[HSE06] Sc4CS3 [Cmmm]: formation energy = -1.82 eV atom⁻¹
[LDA] ordered Mg0.25Cd0.25Zn0.5O [P-42m], neutral Zn monovacancy (V(Zn)), periodic cell with 32 atoms: total spin moment per cell = 1.948 Bohr magnetons, maximum local spin moment = 0.307 Bohr magnetons
[r2SCAN] FeCo2Al4 [I4/mmm], neutral Co on the Al site (Co(Al)), periodic cell with 28 atoms (remark: doubtful): density of states N(E) averaged over approximately EF ± 0.4 eV = 0.455 states/eV per atom, spin polarization ratio near the Fermi energy = -21.03 %, total spin moment per cell = 1.837 Bohr magnetons, maximum local spin moment = 1.917 Bohr magnetons
[HSE06+D3(BJ)] ZrSn3S7Se [P3m1], neutral S self-interstitial (S(i)), 36-atom cell, μi = μi(pure element) (remark: doubtful: it includes the strain energy of another functional's geometry): E_f = 0.96 eV
[r2SCAN] WMo8Pt3 [P2/m], neutral Pt on the Mo site (Pt(Mo)) (site 5 of 5), periodic cell with 24 atoms: mean outward relaxation of the nearest neighbours around the defect = -0.006 Å, maximum change in position of a host atom = 0.075 Å
[PBEsol] LiBr, (11-20)-oriented slab, about 8 Å thick, with iodine in place of the outermost bromine: CBM depth below vacuum = 2.25 eV
[PBEsol] Mn3Pt5 [P2/m], neutral Pt monovacancy (V(Pt)) (site 4 of 4), periodic cell with 32 atoms: density of states N(E) averaged over approximately EF ± 0.4 eV = 0.672 states/eV per atom, spin polarization ratio near the Fermi energy = -1.27 %, total spin moment per cell = 0.214 Bohr magnetons, maximum local spin moment = 3.682 Bohr magnetons
[r2SCAN] Ca3NbVO8 [Cm]: volume per atom = 13.9 A^3/atom
[r2SCAN] Pd4AgZn5 [P4/mmm]: density of states N(E) averaged over approximately EF ± 0.4 eV = 0.252 states/eV per atom
[DD-RSH-CAM] KAs4O6Br [P6/mmm], neutral He interstitial defect (He(i)), periodic cell with 36 atoms: theoretical maximum bandgap in the neighbourhood of the Fermi energy = 5.681 eV, theoretical HOMO-LUMO gap = 5.681 eV
[PBEsol] Zr2Pt2Ga [C2/c], (010) surface, 8.4 Å film: WF = 3.82 eV
[MACE-MPA-0 (machine-learned potential)] NbTe4 [P4/mcc], (100) facet, 19.5 Å thick: γ_surf = 0.12 J m⁻²